First-principles data

Q: What does MS-B86bl give for ZrSn3S8 [R-3m] (remark: doubtful: it includes the strain energy of another functional's geometry)?
A: The formation energy is -0.57 eV/atom.

Q: What does r2SCAN+D3(BJ) give for Ca2Pd3Sb [R-3m]?
A: The formation energy is -0.84 eV/atom.